[MACE-MPA-0 (machine-learned potential)] C3 Mo1 Ta1 Ti1 in C2/m: volume = 10.6 Å³ per atom
[HSE06 hybrid DFT] As7 B2 Ga2 In4 N1 in Cm, mid pair: theoretical gap between filled and empty levels = 0.150 eV
[PET-MAD-S 1.6 (machine-learned potential)] As1 In5 N2 Sb2 in Cm: energy of formation = -0.04 eV per atom
[HSE06 hybrid DFT] MgSc2Ni in P4/mmm, (110) surface, 6.8 Å film: theoretical band gap = 0.00 eV
[r2SCAN meta-GGA] Eu3B2O6 in R-3c, neutral O vacancy, 44-atom cell, from the pure elements (remark: doubtful: it includes the strain energy of another functional's geometry): defect formation energy = 6.42 eV
[DFT (PBEsol)] Ga5 Hf1 Ir1 in P4/mmm, neutral native hafnium interstitial, cell size N_atoms = 28: density of states within about 0.4 eV of the Fermi level = 0.360 states/eV per atom
[r2SCAN meta-GGA] Cd2SnO4 in Pbam, Cr substituting for Sn, 1 in 4: net spin moment of the cell = 2 μB, largest spin moment on one atom = 1.842 μB
[TM] Au1 Cr1 F6 in R3̄, substitutional manganese on the chromium site, substituted fraction x = 1/4: theoretical widest gap near the Fermi level = 0.982 eV, theoretical gap between filled and empty levels = 0.000 eV
[DFT (PBEsol)] Mn3 Rh1 in Pm3̄m, (111)-oriented surface, 8.2-Å-thick slab: density of states within about 0.2 eV of the Fermi level = 1.354 states/eV per atom
[HSE06 hybrid DFT] Ni5 Pd7, (100)-oriented film, thickness of about 11 Å, with substitution of the outermost Ni by Co (remark: doubtful: the cells may be in different spin or electronic states, so their differences needn't come from the stated change): density of states within about 0.2 eV of the Fermi level = 0.280 states/eV per atom, spin polarisation near the Fermi level = -18.77 %, largest spin moment on one atom = 2.483 μB
[CHGNet 0.3.0 (machine-learned potential)] Ca2Fe2O4BrCl in Cm: volume = 17.4 Å³ per atom
[SOGGA] CdZn3S2Se2 in Cm, (010) surface, 9.9 Å film (remark: doubtful: it includes the strain energy of another functional's geometry): surface energy = 0.42 J/m²
[DFT-LDA] rock-salt yttrium monosulphide in Fm3̄m, (001)-oriented surface, 16.4-Å-thick slab: work function = 2.67 eV
[r2SCAN meta-GGA] HfTi2Zn3 in P4/mmm, (110) surface, 8.9 Å film: work function = 4.20 eV
[DFT-LDA] MnP-type iridium monosilicide, (010)-oriented surface, 4.9-Å-thick slab (remark: doubtful: it includes the strain energy of another functional's geometry): surface energy = 2.53 J/m²
[PET-OMat-S (machine-learned potential)] SrMgPd2Ga in I-4m2, (100) surface, 4.2 Å film: surface energy = 0.74 J/m²
[optB88-vdW] Ga1 Mg1 Sc1 in P6₃/mmc, (101̄0)-oriented surface, 8.2-Å-thick slab: density of states within about 0.2 eV of the Fermi level = 1.089 states/eV per atom
[DFT-LDA] Ba1 Fe2 Se4 in I4/m (remark: not the ground state; doubtful): density of states within about 0.2 eV of the Fermi level = 0.832 states/eV per atom
[r2SCAN meta-GGA] Ba4 P1 Sn1 in P4/mmm, (101)-oriented surface, 18.2-Å-thick slab: density of states within about 0.2 eV of the Fermi level = 0.575 states/eV per atom
[PET-OMat-S (machine-learned potential)] trimanganese dinitride (Mn₃N₂) in R3̄c: energy of formation = -0.33 eV per atom [expt.: Mn3N2 (I4/mmm): formation enthalpy = -191.63 kJ/mol, or -0.39722 eV/atom (298 K)]
[MACE-MPA-0 (machine-learned potential)] Co3 Fe1 Ti12 in C2/m: shear modulus (Hill average) = 49.75 GPa, Young's modulus (Hill average) = 132.8 GPa, highest zone-centre vibration of the computed cell = 219.8 cm⁻¹, energy of mixing from Ti3Fe and Ti3Co in the Immm structure = 1.179 meV/atom, Poisson's ratio (Hill average) = 0.335, longitudinal speed of sound in a polycrystal = 5.940 km/s
[DFT (PBEsol)] Ga1 Pt2 Ti1 in P6₃/mmc, (101̄0)-oriented surface, 3.6-Å-thick slab: surface energy = 2.45 J/m²
[r2SCAN meta-GGA] ZrNbFe2AsP in Pmn21: density of states within about 0.4 eV of the Fermi level = 0.634 states/eV per atom, energy of mixing from ZrNbFe2P2 and ZrNbFe2As2 in the Pmn21 structure = 8.076 meV/atom
[r2SCAN meta-GGA] As3 Ga1 In4 Sb2 in R3m, substitutional phosphorus on the arsenic site (site 3 of 3), substituted fraction x = 1/12: lattice constant a = 4.383 Å, lattice constant c = 53.88 Å, mean distance from the doped site to its 4 nearest neighbours = 2.564 Å, change in volume per atom = -0.471 %